Simulation summary

* LaZn$_2$P$_2$ (space group P-3m1, no. 164): r2SCAN meta-GGA plasma energy ħω_p (r2SCAN) 3.98 eV, line resistivity at 8 nm linewidth and 300 K (square cross-section, r2SCAN) 46.5 μΩ-cm, Ziman resistivity ρ$_e$-ph at T = 77 K (r²SCAN) 8.30 μΩ-cm, phonon-limited TCR at 300 K 0.36 % per K, electron transport lifetime τ$_{tr}$ at 300 K (Drude model, r2SCAN) 6.2 fs, ρ$_{max}$/ρ$_{min}$ over crystal directions in r2SCAN 7.45
* NaOCN (space group R3m, no. 160): r2SCAN meta-GGA ρ 1.89 g/cm^3, decomposition energy (negative if stable) 15 meV per atom [experiment: density 1.937 g/cm³ (F5_1 type)]